ordered Hf₀.₅Zr₀.₅Al₃ in #63
functional: AM05
ΔH_mix relative to ZrAl₃ (I4/mmm) and HfAl₃ (I4/mmm): 0.295 meV atom⁻¹